At the DFT-PBE level, LaNi2Si2 (I4/mmm) shows a density of 6.31 g cm⁻³, an energy relative to competing phases of -50 meV/atom, an atomization energy per atom of 5.35 eV per atom and a density of states at the Fermi level of 0.77 per eV per atom.
According to DFT-r2SCAN, SnSe (Immm) has a density of 5.96 g cm⁻³, an energy relative to competing phases of 162 meV/atom, an atomization energy per atom of 3.19 eV per atom and a density of states at the Fermi level of 0.13 per eV per atom. Experiment gives SnSe (Pnma) a cohesive energy of 619 kJ/mol, or 3.21 eV per atom (heats of formation). Experiment gives SnSe (orthorhombic, Pnma) a density of 6.174 g/cm³.
According to DFT-PBE, VSiB (Cmcm) has a density of 4.92 g cm⁻³, an energy relative to competing phases of 27 meV/atom, an atomization energy per atom of 5.98 eV per atom and a density of states at the Fermi level of 0.22 per eV per atom.
According to DFT-r2SCAN, Rb2Au2ZnAs2 (C2/m) has a density of 5.38 g cm⁻³ and an energy relative to competing phases of 3 meV/atom.
According to r²SCAN+U+rVV10, Co2O3 (C2/m) has a density of 5.78 g cm⁻³ and an energy relative to competing phases of 116 meV/atom. As measured, Co2O3 (phase not stated) has a density of 5.18 g/cm³ (288 to 298 K).
At the DFT-PBE level, Na6O(CO3)2 (P-3) shows a density of 2.23 g cm⁻³, an energy relative to competing phases of 57 meV/atom and an atomization energy per atom of 4.52 eV per atom.
According to DFT-r2SCAN, Y2Tl (P63/mmc) has a density of 7.47 g cm⁻³, an energy relative to competing phases of 29 meV/atom, an atomization energy per atom of 3.84 eV per atom and a density of states at the Fermi level of 0.80 per eV per atom.
At the r²SCAN+U level, AgFeBr4 (P-42c) shows a density of 3.96 g cm⁻³ and an energy relative to competing phases of 5 meV/atom.
According to DFT-r2SCAN, Sm(SeO3)F (P21/m) has a density of 4.59 g cm⁻³ and an energy relative to competing phases of 31 meV/atom.
At the r²SCAN+U level, Na2CoGeO4 (P2/c) shows a density of 4.86 g cm⁻³ and an energy relative to competing phases of 35 meV/atom.
At the DFT-r2SCAN level, M'-type YTaO4 shows a density of 7.52 g cm⁻³, an energy relative to competing phases of -65 meV/atom and an atomization energy per atom of 7.44 eV per atom. In the lab, YTaO4 (M' monoclinic, P2/c) shows a density of 7.55 g/cm³ (lightly doped phosphor).
At the r²SCAN+rVV10 level, HfBr3 (P63/mcm) shows a density of 5.82 g cm⁻³ and an energy relative to competing phases of 8 meV/atom.